Task: estimate the PBEsol result for a (105)-oriented surface of CaRh2Si2 [I4/mmm, #139].
Answer: workfunction 3.47 eV

Task: estimate the r2SCAN result for a (101)-oriented surface of Ca2Pd2Sn [C2/c, #15].
Answer: workfunction 3.45 eV

Q: What does r2SCAN+rVV10 give for a (101)-oriented surface of ScIrTe [Pnma, #62]?
A: The workfunction is 4.50 eV.

Task: estimate the PBEsol result for the (001) surface of Ti3TcO [P4/nmm].
Answer: workfunction 2.46 eV

Task: estimate the r2SCAN+rVV10 result for a (103)-oriented surface of La3Al2O7 [I4/mmm, #139].
Answer: workfunction 2.07 eV

Q: What does r2SCAN give for the (211) surface of Y2InSi2 [P4/mbm]?
A: The workfunction is 3.85 eV.

Q: What does r2SCAN give for the (210) surface of V6IrSi [Pm-3]?
A: The workfunction is 4.19 eV.

Q: What does PBEsol give for a (100)-oriented surface of MgIrH2 [P4/mmm, #123]?
A: The workfunction is 3.15 eV.